Computed values

GaAl3P4 in P-43m, Ge-on-Ga substitution (GeGa), an ordered alloy, in the growth that favours it most, with chemical potentials relative to the elements of 0 eV for Ge and -1 eV for Ga; r2SCAN with HSE06 band edges (remark: not checked against measurements); defect formation energy of the +1 charge state for EF at the valence band edge -1.13 eV; defect formation energy of the -1 charge state for EF at the valence band edge 3.28 eV; defect formation energy E^f for a mid-gap Fermi level 0.02 eV
hafnium orthosilicate in I41/amd, vacancy-P pair (VHf–PSi), charge 0, spin 1/2, about C1 symmetry, nucleus: O with 1 Si at 1.63 Å and 2 Hf at 2.11 to 2.26 Å, 2.85 Å from the atom with the most spin; HSE06 (remark: this charge is never the stable one); principal component of A(¹⁷O) with the smallest absolute value -0.41 MHz; ¹⁷O HFC principal value Aii (second largest in magnitude) -0.51 MHz; largest-magnitude principal value of the ¹⁷O hyperfine tensor -9.23 MHz; core-polarization contribution to the ¹⁷O isotropic hyperfine coupling constant 2.13 MHz
pristine (001) surface of β-Mo2N, ordered monolayer of the amine C18H39N (R-NH2 → RNH2*, R = octadecyl), 3.69 molecules per nm², 2 per cell; rev-vdW-DF2 (remark: this kind of calculation missed its lab check; r2SCAN+rVV10's magnetism here may be an artefact); monolayer thickness d between the uppermost atoms of the uncoated substrate and of the molecules, neglecting H 16.2 Å
reaction ZrCp2Cl2* → Zr(cyclo[CCHCHCHCH])CpCl2* + H* on Al-terminated D023-ZrAl3(110); harmonic transition-state theory on optB88-vdW//rev-vdW-DF2 (remark: the same calculation in rev-vdW-DF2 missed its lab check on barriers); 200 °C forward rate constant, log10(k/s⁻¹) 4.8; 300 °C forward rate constant, log10(k/s⁻¹) 6.1; 400 °C forward rate constant, log10(k/s⁻¹) 7.1; log10 of the reverse reaction rate per site in s⁻¹ at unit coverages and 300 °C 3.3; log10 of the reaction probability per incident gas molecule at 300 °C -2.0
α-cristobalite SiO2(101) surface with 4.9 single silanol groups/nm², reaction O-GaCl2* + H2O → O-GaCl(OH)* + HCl (co-reactant's ligand exchange; following O-H* + GaCl3 → O-GaCl2* + HCl; the grafted Ga is bonded to one O and one OH of the surface), 1.63 nm² cell; rev-vdW-DF2//r2SCAN+rVV10 (remark: not checked against measurements); E(pre-reaction complex) − E(surface) − E(gas-phase reactant) -0.90 eV; ΔE_rxn (separated reactants → separated products) 0.44 eV; reaction energy from isolated reactants to adsorbed products (before desorption) 0.25 eV; energy change on desorption of the product molecule (adsorbed → gas) 0.19 eV
Fe5 cluster on Rh(111), lowest form found, unreacted with the surface; PBEsol (remark: the same calculation in r2SCAN+rVV10 missed its lab check; its magnetic state differs between methods); Eb = [n E_adatom/slab − E_cluster/slab − (n − 1) E_slab]/n 0.31 eV; adatom detachment energy (one atom, final state an isolated adatom) 0.52 eV; energy per atom relative to the bulk metal 0.65 eV; per-atom atomisation energy of the adsorbed cluster into gas-phase atoms, leaving the clean slab 5.00 eV; ΔE of fission into supported clusters of size 3 and 2 0.79 eV
β-Si3N4(0001) slab with 6.0 NH2 and 6.0 NH surface sites per nm², reaction N-SiH(NMe2)2* + N → N-Si(NMe2)2* + NH (hydrogen abstraction by a radical; following N-H* + SiH(NMe2)3 → N-SiH(NMe2)2* + HNMe2; the grafted Si is bonded to one NH of the surface), 1.50 nm² cell; HSE06-D3(BJ)//r2SCAN+rVV10 (remark: not checked against measurements; no other adsorption site was searched); E(pre-reaction complex) − E(surface) − E(gas-phase reactant) -0.09 eV
AlN(10-10), with one NH2 on each top Al and one H on each top N, surface N atom (bonded to 2 H and Al, and to Mo of the adsorbate; donating an H bond to N; level with the adsorbate-free surface's top heavy atom) beside intact adsorbed MoO2Cl2, coverage 1.08 per nm²; r2SCAN ΔSCF on r2SCAN+rVV10 geometries (remark: its lab check passed, but had no case like this); binding energy Eb of the nitrogen 1s level with respect to the vacuum level of the surface without adsorbates (calibrated to one measured line) 402.66 eV; EB(N 1s) − EB(substrate N 1s) 1.80 eV; initial-state part of BE(N 1s) − BE(substrate N 1s) 1.11 eV; screening component of the substrate-referenced nitrogen 1s binding-energy shift 0.69 eV